{"formula": "orthorhombic OsW", "sg": "Pnma", "xc": "r2SCAN", "total magnetic moment per atom [μB/atom]": 0.0}
{"formula": "tetragonal GaTi2", "sg": "I4/mcm", "xc": "r2SCAN", "total magnetic moment per atom [μB/atom]": 0.0}